DFT results

Zr7Rh3 (P63mc, hexagonal) by DFT-r2SCAN -> ρλ product along the least favorable axis 32.1 ×10⁻¹⁶ Ω m²
ScIrSn (P63/mmc, hexagonal) by DFT-r2SCAN -> ρλ product along the least favorable axis 17.2 ×10⁻¹⁶ Ω m²
Sr4Pt4Si (P42/n) by DFT-r2SCAN -> ρλ product along the least favorable axis 32.2 ×10⁻¹⁶ Ω m²
Y5Rh4Pd (P4/mmm, tetragonal) by DFT-r2SCAN -> ρλ product along the least favorable axis 19.0 ×10⁻¹⁶ Ω m²
KMn2Cr3Te8 (C2/m, monoclinic) by r2SCAN+rVV10 -> ρλ product along the least favorable axis 80.6 ×10⁻¹⁶ Ω m², transport spin polarization Pt 84 %
Nb12InSb3 (Pmmm, orthorhombic) by DFT-r2SCAN -> ρλ product along the least favorable axis 20.9 ×10⁻¹⁶ Ω m²
Y5W2C7 (Cmmm, orthorhombic) by DFT-r2SCAN -> ρλ product along the least favorable axis 98.0 ×10⁻¹⁶ Ω m²
La2AgZn3 (Fmmm) by DFT-r2SCAN -> ρλ product along the least favorable axis 19.0 ×10⁻¹⁶ Ω m²
BaNi5Ga3 (Cmcm) by DFT-r2SCAN -> ρλ product along the least favorable axis 30.8 ×10⁻¹⁶ Ω m²
Mg4In3Bi (Pmma) by DFT-r2SCAN -> ρλ product along the least favorable axis 13.7 ×10⁻¹⁶ Ω m²
CaAu6Zn4 (P-6m2, hexagonal) by DFT-r2SCAN -> ρλ product along the least favorable axis 14.5 ×10⁻¹⁶ Ω m²
Rh3Pt2Ga3 (Immm, orthorhombic) by DFT-r2SCAN -> ρλ product along the least favorable axis 16.7 ×10⁻¹⁶ Ω m²
Y4Rh3Au (P4/mmm, tetragonal) by DFT-r2SCAN -> ρλ product along the least favorable axis 12.7 ×10⁻¹⁶ Ω m²
Ba2Rh5Sn4 (Fmmm, orthorhombic) by DFT-r2SCAN -> ρλ product along the least favorable axis 58.6 ×10⁻¹⁶ Ω m²
TaAuZn2 (P4/mmm, tetragonal) by DFT-r2SCAN -> ρλ product along the least favorable axis 21.2 ×10⁻¹⁶ Ω m²
Au2Sn (I4/mmm, tetragonal) by DFT-r2SCAN -> ρλ product along the least favorable axis 14.4 ×10⁻¹⁶ Ω m²
Hf3Rh2Pd2 (C2/m, monoclinic) by DFT-r2SCAN -> ρλ product along the least favorable axis 24.1 ×10⁻¹⁶ Ω m²
La6Ge2Te3Se (C2/m, monoclinic) by r2SCAN+rVV10 -> ρλ product along the least favorable axis 33.8 ×10⁻¹⁶ Ω m²
TmCoSi2 (Cmcm, orthorhombic) by DFT-r2SCAN -> ρλ product along the least favorable axis 34.3 ×10⁻¹⁶ Ω m²
CaYAl (P63/mmc, hexagonal) by DFT-r2SCAN -> ρλ product along the least favorable axis 93.1 ×10⁻¹⁶ Ω m²
Zr4IrCu3 (R-3m) by DFT-r2SCAN -> ρλ product along the least favorable axis 15.8 ×10⁻¹⁶ Ω m²
CaNiIn4 (Pmma) by DFT-r2SCAN -> ρλ product along the least favorable axis 30.1 ×10⁻¹⁶ Ω m²
ZrTi5Zn4 (P4/mmm, tetragonal) by DFT-r2SCAN -> ρλ product along the least favorable axis 96.4 ×10⁻¹⁶ Ω m²
Nb5Pd2 (I4/mmm, tetragonal) by DFT-r2SCAN -> ρλ product along the least favorable axis 19.3 ×10⁻¹⁶ Ω m²
Mn2FeC (P21/c, monoclinic) by DFT-r2SCAN -> ρλ product along the least favorable axis 30.1 ×10⁻¹⁶ Ω m², transport spin polarization Pt 29 %
Pd2Pt3Ag (P4/mmm, tetragonal) by DFT-r2SCAN -> ρλ product along the least favorable axis 12.6 ×10⁻¹⁶ Ω m², transport spin polarization Pt 11 %
Y3Rh8Sn (R3m, rhombohedral) by DFT-r2SCAN -> ρλ product along the least favorable axis 19.7 ×10⁻¹⁶ Ω m²
CaZrAs (I4/mmm, tetragonal) by DFT-r2SCAN -> ρλ product along the least favorable axis 63.3 ×10⁻¹⁶ Ω m²
Fe2RhSi (P4mm, tetragonal) by DFT-r2SCAN -> ρλ product along the least favorable axis 20.5 ×10⁻¹⁶ Ω m², transport spin polarization Pt 63 %
Y2Ni3Zn (P63/mmc) by DFT-r2SCAN -> ρλ product along the least favorable axis 21.5 ×10⁻¹⁶ Ω m²
ZrZn3 (Pmmn, orthorhombic) by DFT-r2SCAN -> ρλ product along the least favorable axis 18.8 ×10⁻¹⁶ Ω m²
V3SiB4 (Pmmm, orthorhombic) by DFT-r2SCAN -> ρλ product along the least favorable axis 24.6 ×10⁻¹⁶ Ω m²